First-principles data

amorphous Ga-Zn oxide (Ga:Zn = 2:1), O atom (neighbours Ga at 1.82 Å (which has 4 O), Zn at 1.92 Å (4 O), Zn at 1.94 Å (5 O); 2.74 Å from the defect) at interstitial H (charge -1; as H on metal; nearest metals Ga at 1.6 Å, Ga at 2.7 Å, Zn at 2.8 Å, Zn at 3.0 Å and Ga at 3.0 Å) by r2SCAN meta-GGA (remark: not checked against measurements; a learned potential made the glass; usually not the lowest form at this charge; includes a lasting rearrangement of the glass; without the cell's charged background, about 0.2 eV higher per unit of positive charge; with the core hole its sign may differ) => initial-state O 1s binding-energy shift (relative to its element's mean in the defect-free film) -0.77 eV, initial-state O 1s binding-energy shift (relative to the same atom without the defect) -1.01 eV
RuCl2(CO)3* → RuCl2(CO)2* + CO* on C2H5/Ru(0001) (C2H5 precoverage = 3.9 nm⁻²), slab cell with a surface area of 1.02 nm² by harmonic transition-state theory on r2SCAN+rVV10//rev-vdW-DF2 (remark: the same calculation in rev-vdW-DF2 missed its lab check on clean surfaces' barriers; may be too fast, as any rise to the separated fragments isn't counted) => log10 of the forward rate constant in s⁻¹ (200 °C) 8.9, log10 of the forward rate constant in s⁻¹ (300 °C) 9.5, log10 of the forward rate constant in s⁻¹ (400 °C) 10.0, log10 of the reaction probability per collision from the gas (300 °C, if the layer doesn't block it) 0.0
layered hexagonal (held flat) AlN with Y on 16.7% of the cation sites, with the dopants confined to every second basal plane, stress-free, Al40Y8N48 cell by r2SCAN+rVV10 (remark: not checked against measurements) => lattice constant a 3.410 Å, lattice constant c 4.363 Å
alpha-Al2O3 (space group R-3c), gallium at the aluminum position paired with magnesium at the aluminum position, charge 0, spin 1/2, about C1 symmetry, nucleus: Al with 6 O at 1.83 to 2.01 Å, 1.84 Å from the atom with the most spin by PBEsol on HSE06 geometries (remark: the isotropic part lacks core polarization) => isotropic ²⁷Al hyperfine coupling a -17.2 MHz, axial ²⁷Al hyperfine coupling b (A∥ = a + 2b) 0.53 MHz
cubic BAs, carbon at the arsenic position paired with a boron vacancy, global-minimum configuration found for each charge state by DD-r2SCAN (remark: not checked against measurements) => relaxation volume (charge 0) -12.3 Å³, slope of the formation energy with tensile biaxial strain in the (001) plane (charge 0) 172 meV/%, slope of the formation energy with tensile strain under uniaxial stress along [110] (charge 0, minimum over orientations) 43 meV/%, slope of the formation energy with tensile strain under uniaxial stress along [110] (charge 0, maximum over orientations) 125 meV/%
low-cristobalite SiO2(101) (single-silanol coverage: 4.9 nm⁻²), band of the O-H stretch of OH bonded to Hf (one mode per cell) at the reacting site after the step Hf-O-H* + ZnEt2 → Hf-O-ZnEt* + C2H6 (earlier: HfCl4 binds at O-H and loses Cl as HCl, then H2O replaces the grafted group's Cl with OH, releasing HCl (three times)), 1.6 nm² per periodic cell by DFT (PBEsol) (remark: not checked against measurements; another conformer than in r2SCAN+rVV10; the product may have lower forms; rough, from few k-points) => infrared intensity (per cell, summed over both in-plane directions) 140 km/mol
fluorinated monoclinic ZrO2(-111), with 18.0 F per nm², reaction Zr* + 4 F* + 2 H2(g) → Zr vacancy + ZrH2F2(g) + 2 HF(g) at a top Zr atom (originally bonded to 6 F; already out on the surface, 6.4 Å from its lattice site), in a rebuilt form of the surface, 1.33 nm² cell by rev-vdW-DF2//r2SCAN+rVV10 (remark: r2SCAN+rVV10 missed its lab check on which materials etch; the surface has many rebuilt forms, and lower ones may exist; the surface is metastable, as it has a lower form) => overall reaction energy per atom removed 6.56 eV
amorphous In-Ga-Zn-O (In:Ga:Zn = 1:3:2), O atom (bonded to 2 Ga and 2 Zn; 3.09 Å from the defect) at interstitial H (charge -1; as H on metal; nearest metals Zn at 1.7 Å, Zn at 1.7 Å, Ga at 2.6 Å, Ga at 3.0 Å and Zn at 3.6 Å) by LAK on r2SCAN geometries (remark: such values missed their lab check; a learned potential made the glass; usually not the lowest form at this charge; the sign means little, as η is near 1) => quadrupole coupling C_Q of ¹⁷O -3.13 MHz
rhombohedral Bi2Te3 (space group R-3m), lead at the bismuth position by HSE06 hybrid DFT (remark: this method missed its lab check) => highest stable charge 0.00 e, lowest stable charge -1 e
one Fe adatom at the triangular-microfaceted B step of the Au(111) surface by RPBE (remark: the same calculation in r2SCAN+rVV10 missed its lab check on barriers) => hopping barrier on the upper terrace 0.046 eV, hopping barrier along the step's foot 0.329 eV, barrier for descending the step by a hop, from its upper edge 0.459 eV, Ehrlich-Schwoebel barrier by a hop (descent saddle less terrace saddle) 0.327 eV, barrier for descending the step by exchange, from its upper edge 0.033 eV, Ehrlich-Schwoebel barrier by exchange (descent saddle less terrace saddle) -0.099 eV
I loss from SiH2I* to give SiH2* and I* on the Si-terminated (210) facet of HfSi (axis convention b < c < a) by harmonic transition-state theory on RPBE//rev-vdW-DF2 => log10 of the forward rate constant in s⁻¹ (200 °C) 12.4, log10 of the forward rate constant in s⁻¹ (300 °C) 12.4, log10 of the forward rate constant in s⁻¹ (400 °C) 12.4, log10 of the backward rate constant in s⁻¹ (300 °C, per site at unit coverages) 10.0
Cl loss from SiHCl3* to give SiHCl2* and Cl* on the Si-terminated (10-12) facet of NbSi2 already carrying 16.3 F adatoms per nm², slab cell with a surface area of 1.53 nm² by rev-vdW-DF2 (remark: this method missed its lab check on clean surfaces' barriers; the layer has a lower arrangement that the search missed; the barrier may be too high, as the path starts above the reactants' lowest state; the surface itself rearranges; the layer rearranges into a higher form than its reference, and a lower one may exist; may include a further rebuilding of the surface) => energy of the transition state relative to the gas-phase reactant 3.90 eV
cubic Y2O3 (space group Ia-3), aluminum at the yttrium position paired with silicon at the yttrium position, C1 geometry, q = +1 by HSE06 at r2SCAN's lattice => mean distance from Si to 4 O neighbours (for the defect's Si) 1.678 Å, mean distance from Al to 2 O neighbours (for the defect's Al) 1.845 Å
polar orthorhombic (Pca21) HfO2 with Be on 3.12% of the cation sites and compensating vacancies on 1.56% of the O sites, Hf31BeO63 SQS (one configuration), (001) film strained biaxially by 0%, collective polarization reversal, anions crossing the cation planes, Pbcm-mediated by DFT-LDA (remark: not checked against measurements) => switching barrier 162.9 meV per formula unit, energy of the reversed state relative to the start, with the dopants left in place 12.3 meV per formula unit, spontaneous polarization (half the charge switched along c) 70.0 μC/cm²
GaP (F-43m) with Zn on 1.56% of the Ga sites (3.9×10²⁰ cm⁻³), periodic array of neutral dopants, at the undoped r2SCAN lattice, no spin-orbit coupling by TASK on r2SCAN geometries (remark: not checked against measurements) => shift of the valence band edge on doping (aligned at the host's cores) 0.066 eV, spectral weight kept by the valence band edge 96 %, share of the valence band edge on Zn 1.7 %, shift of the conduction band edge on doping (aligned at the host's cores) 0.033 eV, spectral weight kept by the conduction band edge 99 %, share of the conduction band edge on Zn 0.3 %
bare InP(110), C atom (in C6H18N3Sn; bonded to 3 H and N; C-N 1.45 Å; one of 4 alike) of reacted Sn(NMe2)4 (split into C6H18N3Sn (on In) and C2H6N (on P)), coverage 0.68 per nm² by HSE06 ΔSCF on r2SCAN+rVV10 geometries (remark: not checked against measurements; other products may be lower) => core-level C 1s binding-energy shift (relative to C bonded to 3 H and N in gaseous Sn(NMe2)4) -0.74 eV
first transition state in the aqueous cleavage of the Si-O bond of Si(CH3)F2-OSiH3 (a cluster model of a low-k organosilicate) by HF with H3O⁺, 3 further explicit waters, etchant at 1 mol/L, its parts already together, associative path; at this point: Si-F forms and H transfer by B3LYP-D4/C-PCM => Si-O distance (bond to the leaving group) 1.653 Å, magnitude of the imaginary frequency 232 cm-1, Si-F distance (forming bond) 2.185 Å, angle between the forming bond and the bond to the leaving group 82 degrees
TaN (space group Fm-3m), (100) surface, Ta atom 2.33 Å beneath the outermost atom on one side of a slab with a stepped cut, thickness 15.4 Å, in-plane cell 3.11 Å × 6.22 Å by r2SCAN meta-GGA (remark: in r2SCAN the structure is unstable, or nearly so, even before it's strained; may depend on the slab's thickness; r2SCAN probably overstates the clean faces' magnetism; the clean faces are a reconstruction, which may need heat to form; the slab has begun to turn into another phase) => Bader charge 1.10 e, shortest Ta-N distance 2.213 Å
(101)[010] symmetric tilt grain boundary in C11b MoSi2, elongated perpendicular to the interface at 0 K, in-plane lattice constrained, 30-site bicrystal, least width 3.2 Å, interfaces separated by 15 Å, 450 eV cutoff by DFT (PBEsol) (remark: not checked against measurements; usually a few % past an instability) => ideal tensile strength (the highest normal stress) 39.0 GPa
amorphous In-Ga-Zn-O (In:Ga:Zn = 2:3:1), O atom (bonded to 2 In, 1 Ga and 1 Zn at 1.96 to 2.24 Å), non-defective cell, melt-quench realization 4 by r2SCAN with semicore states (remark: such values missed their lab check; a learned potential made the glass) => quadrupole coupling C_Q of ¹⁷O 3.09 MHz
Ta at the coincidence interface of Mo(110) with β-Si3N4(0001), one solute atom per 1.05 nm², matched at 15:2 surface cells, rotated by 19.5°, Si3N4 strained by 3.6% and 1.5% by r2SCAN meta-GGA (remark: this method missed its lab check; an idealized interface, with no sites tried inside the Si3N4; the fracture surfaces are metastable; the parted face has a broken bond, near which the guest sits; includes a transfer of charge that parted faces wouldn't have) => Rice-Wang change in the work of separation per solute atom (negative if embrittling) (solute on the Si3N4 fracture surface) -0.55 eV, change in the work of separation per area (solute on the Si3N4 fracture surface) -0.08 J/m²
bixbyite In2O3 (space group Ia-3), aluminum at the indium position paired with molybdenum at the indium position, charge +2, spin 1/2, on the In site with 6 O at a mean 2.18 Å and the In site with 6 O at a mean 2.19 Å, about C1 symmetry, nucleus: In with 6 O at 2.11 to 2.28 Å, 3.38 Å from the atom with the most spin by HSE06 hybrid DFT => quadrupole coupling eQVzz/h of ¹¹⁵In 140 MHz, field-gradient asymmetry η 0.67, net spin on the atom (in its Voronoi cell) 0.011 electrons, net s spin on the atom (in its PAW sphere) 0.008 electrons, net p spin on the atom (in its PAW sphere) 0.005 electrons, net d spin on the atom (in its PAW sphere) 0.001 electrons
isolated W adatom on Cu(100) with 25% Ta in the top layer by RPBE (remark: not checked against measurements; a lower route may have been missed; a lower site may have been missed; the adatom is metastable, as it's lower once it enters or rearranges the surface; it may sink or react before it hops; the adatom is partly embedded, or the surface buckles under it; probably depends on the cell's size; the added element's arrangement is assumed) => hopping diffusion barrier in the easiest direction 1.043 eV
oxygen-transfer redox reaction CuI(g) + N2O(g) → CuOI(g) + N2(g) by ωB97X-D3(BJ) => reaction entropy at 298 K and 1 bar 14.8 J/(mol K), zero-point contribution to the reaction enthalpy -10.0 kJ/mol
bare monoclinic HfO2(-111), one impact of a neutral 50 eV Ar atom, incident at 30° from the normal, on a line that passes 0.55 Å from Hf 1.2 Å below the top and 1.68 Å from O 0.6 Å below the top, slab at 0 K, depths below the host's highest atom, negative above it by r2SCAN molecular dynamics (remark: one trajectory, not a mean) => distance from the projectile to its nearest atom (at 24.9 fs) 1.48 Å, distance from the projectile to its nearest atom (at 31.4 fs) 1.99 Å, distance from the projectile to its nearest atom (at 37.6 fs) 2.36 Å, distance from the projectile to its nearest atom (at 43.7 fs) 2.72 Å, distance from the projectile to its nearest atom (at 55.8 fs) 3.23 Å, distance from the projectile to its nearest atom (at 61.8 fs) 3.49 Å
m-ZrO2, palladium at the zirconium position, μ_tot(q = +2) = 2 μB, μ_tot(q = +1) = 1 μB, q = +1 in a metastable atomic configuration by DD-r2SCAN (remark: the same atoms are lower as another defect) => mass-weighted displacement ΔQ between the charge states (+2/+1) 2.67 amu^½ Å, largest displacement of an atom between the charge states (+2/+1) 0.17 Å
luzonite Ga0.75Al0.25As (space group P-43m), iron at the aluminum position, ordered phase of the alloy, optimal growth conditions for incorporation, chemical potentials of 0 eV (Fe) and -1.03 eV (Al) relative to their elemental references by r2SCAN with HSE06 band edges (remark: the defect may not keep this charge in a larger cell; not checked against measurements) => formation energy with Fermi level at valence band top (charge +2) 1.89 eV
hydrogen-terminated silicon (111) surface with one H on each topmost atom, one impact of a neutral 25 eV Ar atom, polar angle 0°, aim 0.1 Å from highest Si, trajectory clearing H at 1.5 Å above the top by 0.10 Å and Si at the top by 0.10 Å, T_slab = 0 K by PBEsol on r2SCAN geometries (remark: not checked against measurements; one trajectory, not a mean) => lasting energy change (of the relaxed slab and whatever left it, at rest, over the untouched slab and the free projectile) 7.99 eV
Si3N4(0001) (β phase, clean surface), band of the antisymmetric deformation of CH3 bonded to Si (mixed with the umbrella of CH3 bonded to N; 5 modes per cell) at the reacting site after the step SiMe3(NMe2) → SiMe3* + NMe2*, 1.5 nm² per periodic cell by DFT (PBEsol) (remark: such values missed their lab check in r2SCAN+rVV10; the product may have lower forms) => harmonic wavenumber (intensity-weighted mean) 1336 cm-1
As DB (AsGaIn back-bonded) near Al2O3/In0.5Ga0.5As(001) with As termination, 1.3 Å into the In0.5Ga0.5As from interface 1, the upper As-terminated (001) face of In0.5Ga0.5As against Al2O3, total charge 0, reaction: As-H + NH3 → As-NH2 + H2 by r2SCAN+rVV10 + transition-state theory with a kT/h prefactor (remark: one path at one site in one model; may include a change elsewhere in the stack; not checked against measurements) => log10 of the zero-point-corrected forward rate per second (at 125 °C) -12.4, log10 of the zero-point-corrected forward rate per second (at 400 °C) -1.8, log10 of the zero-point-corrected reverse rate per second (at 125 °C) -0.7, log10 of the zero-point-corrected reverse rate per second (at 400 °C) 5.1
Si-O bond breaking by H3PO4(aq) in SiO2 modeled as a Si(OSiH3)(OH)2-OSiH3 cluster, etchant 1 mol dm⁻³, 1 additional explicit solvent water, associative mechanism by r2SCAN-D4/SMD//B3LYP-D4 (remark: this method missed its lab check) => Gibbs energy barrier at 25 °C (largest rise from the reactants or any minimum reached first) 70.8 kJ/mol, log10 of the Eyring rate per bond in s⁻¹ (25 °C, 1 mol/L of etchant) 0.4
AlN, silicon at the aluminum position paired with zirconium at the aluminum position, charge 0, C1 symmetry, atom: the defect's Si, with 4 N as neighbours by r2SCAN meta-GGA => single-atom (Einstein) wavenumber (stiffest axis, with all other atoms held) 607 cm-1, single-atom (Einstein) wavenumber (middle axis, with all other atoms held) 543 cm-1, single-atom (Einstein) wavenumber (softest axis, with all other atoms held) 522 cm-1